Calculated properties

| formula | symmetry | method | result | measured |
|---|---|---|---|---|
| MgGe2Se5 | P2221 | r2SCAN+rVV10 | calculated energy band gap 2.04 eV | - |
| CoMnSe3 | C2/m | r2SCAN+rVV10 | net magnetic moment μ 0.80 μ_B/atom | - |
| YZrIrO6 | P2/c | r2SCAN meta-GGA | average volume per atom 11.9 Å³ per atom | - |
| Li3Ca2SbO6 | C2/m | r2SCAN meta-GGA | volumetric mass density 3.80 g/cm^3; formation energy with respect to competing phases 24 meV per atom; E_coh per atom 4.77 eV atom⁻¹ | - |
| Ba3La2Sb4 | C2221 | r2SCAN meta-GGA | volumetric mass density 5.67 g/cm^3; formation energy with respect to competing phases 31 meV per atom; E_coh per atom 4.08 eV atom⁻¹ | - |
| La3Zr5Ta2 | P2/m | r2SCAN meta-GGA | volumetric mass density 7.95 g/cm^3; formation energy with respect to competing phases 221 meV per atom; E_coh per atom 5.40 eV atom⁻¹; DOS at EF 1.21 per eV per atom | - |
| SrMgPF | Cmcm | r2SCAN meta-GGA | E_f -2.08 eV atom⁻¹ | - |
| CoIr2O4 | Fd-3m | r2SCAN+U | E_f -0.81 eV atom⁻¹ | - |
| Ni2MoS5 | C2/m | r2SCAN+rVV10 | net magnetic moment μ 0.01 μ_B/atom | - |
| CsCuHfS3 | Cmcm | r2SCAN meta-GGA | energy to release solid elemental sulfur 1.63 eV per S atom; first-stage gravimetric sulfur release capacity 4.5 % | - |
| Na2ZnSnO4 | I-42m | r2SCAN meta-GGA | E_f -1.69 eV atom⁻¹ | - |
| CoS2 | Pnnm | r2SCAN meta-GGA | volumetric mass density 4.73 g/cm^3; formation energy with respect to competing phases -25 meV per atom; E_coh per atom 4.00 eV atom⁻¹; DOS at EF 0.33 per eV per atom | CoS2 (cattierite, Pa-3): density = 4.8213 g/cm³ (X-ray density) |